DFT results

Compound; Space group; System; Functional; Remark; Surface energy [J/m^2]
RuB; P63/mmc; (10-10) surface, 12.3 Å film; HSE12s; doubtful: it includes the strain energy of another functional's geometry; 2.43
TiVN; #129; (100) facet, 6.0 Å thick layer; rVV10; doubtful: it includes the strain energy of another functional's geometry; 2.96
YGaGe; #156; (112̄0) facet, 8.2 Å thick layer; DFT (LDA); doubtful: it includes the strain energy of another functional's geometry; 1.23
Cs₂LiCrBr₆; #164; (101̄0) facet, 12.9 Å thick layer; DFT-PBEsol; -; 0.10